r²SCAN with HSE06 band edges run on CdZnGe2P4 (space group I-4), V_{Zn} defect (remark: further charges may be stable) finished: emission FWHM at 300 K for electron capture in charge state +1 = 0.24 eV
r²SCAN with HSE06 band edges run on YOF (yttrium oxyfluoride) (space group P2_1/c), F_{i} defect (remark: further charges may be stable) finished: emission FWHM at 300 K for electron capture in charge state 0 = 0.69 eV
r²SCAN with HSE06 band edges run on Mg2Ti3O8 (space group P63mc), Al on Ti's site (remark: further charges may be stable) finished: emission FWHM at 300 K for electron capture in charge state 0 = 0.78 eV
r²SCAN with HSE06 band edges run on orthorhombic bismuth triborate, Cl_{O} defect, position 4a, x/a = 0.21, y/b = 0.31, z/c = 0.54 (remark: further charges may be stable) finished: emission FWHM at 300 K for hole capture in charge state 0 = 0.68 eV
r²SCAN+rVV10 with HSE06 band edges run on Ba2OTe (space group P4/nmm), N on O's site finished: emission FWHM at 300 K for hole capture in charge state -1 = 0.40 eV
DD-RSH-CAM run on ordered Sc0.125Ga0.875N (space group Cm), V_{N} defect, position 2a, x/a = 0.76, y/b = 0, z/c = 0.65 (remark: further charges may be stable) finished: emission FWHM at 300 K for electron capture in charge state +2 = 0.53 eV
r²SCAN with HSE06 band edges run on BaSr2AlO4F (space group I4/mcm), N on O's site finished: emission FWHM at 300 K for electron capture in charge state 0 = 0.64 eV
r²SCAN+rVV10 with HSE06 band edges run on PrOBr (praseodymium oxybromide) (space group P4/nmm), Zr_{Pr} defect finished: emission FWHM at 300 K for hole capture in charge state 0 = 0.51 eV
r²SCAN with HSE06 band edges run on GaNbO4 (space group C2/m), Gd on Nb's site finished: emission FWHM at 300 K for electron capture in charge state -1 = 0.65 eV
r²SCAN with HSE06 band edges run on Sr3Sc2O6 (space group I4/mmm), Mg_{Sc} defect finished: emission FWHM at 300 K for electron capture in charge state 0 = 0.63 eV
r²SCAN with HSE06 band edges run on Ca2SnO4 (calcium orthostannate) (space group Imma), Ca_{Sn} defect (remark: further charges may be stable) finished: emission FWHM at 300 K for electron capture in charge state -1 = 0.60 eV
r²SCAN+rVV10 with HSE06 band edges run on SiS2 (silicon disulfide) (space group P2_1/c), Al_{Si} defect (remark: further charges may be stable) finished: emission FWHM at 300 K for electron capture in charge state 0 = 0.39 eV
r²SCAN with HSE06 band edges run on Pb2NbO2(SeO3)2Cl (space group P2_1), O_{Cl} defect (remark: further charges may be stable) finished: emission FWHM at 300 K for electron capture in charge state 0 = 0.61 eV
r²SCAN+rVV10 with HSE06 band edges run on Ba3ThSe5S2 (space group Imm2), As_{S} defect finished: emission FWHM at 300 K for electron capture in charge state 0 = 0.37 eV
r²SCAN with HSE06 band edges run on ZrO2 (zirconia) (space group Pca2_1), H_{O} defect, position 4a, x/a = 0.13, y/b = 0.43, z/c = 0.36 (remark: further charges may be stable) finished: emission FWHM at 300 K for hole capture in charge state 0 = 0.58 eV
r²SCAN+rVV10 with HSE06 band edges run on GeS2 (germanium disulfide) (space group P4_2/nmc), Cl_{S} defect finished: emission FWHM at 300 K for hole capture in charge state 0 = 0.51 eV
r²SCAN+rVV10 with HSE06 band edges run on 2H-molybdenum ditelluride (space group P6_3/mmc), F_{Te} defect finished: emission FWHM at 300 K for hole capture in charge state 0 = 0.33 eV
r²SCAN with HSE06 band edges run on Ca3Al2Si3O12 (space group Ia-3d), F_{O} defect finished: emission FWHM at 300 K for hole capture in charge state -1 = 0.95 eV
r²SCAN+rVV10 with HSE06 band edges run on RbI3 (space group Pnma), O on I's site, site 4c at 0.34 0.25 0.35 finished: emission FWHM at 300 K for electron capture in charge state 0 = 0.34 eV
hybrid DFT (HSE06) run on brownmillerite-type dicalcium aluminate, V_{O} defect, 8c position, (x, y, z) = (0.01, 0.75, 0.24) (remark: further charges may be stable) finished: emission FWHM at 300 K for hole capture in charge state +1 = 0.79 eV
r²SCAN with HSE06 band edges run on Ca2ZnO3 (space group Cmc2_1), N_{O} defect, position 4a, x/a = 0, y/b = 0.37, z/c = 0.05 finished: emission FWHM at 300 K for hole capture in charge state -1 = 0.56 eV
r²SCAN with HSE06 band edges run on Al11O15N (space group P1), V_{N} defect (remark: further charges may be stable) finished: emission FWHM at 300 K for electron capture in charge state +2 = 0.81 eV
r²SCAN with HSE06 band edges run on Mg2VN3 (space group Cmc21), interstitial H finished: emission FWHM at 300 K for hole capture in charge state 0 = 0.50 eV
r²SCAN with HSE06 band edges run on zircon-type scandium arsenate, N_{O} defect (remark: further charges may be stable) finished: emission FWHM at 300 K for electron capture in charge state 0 = 0.66 eV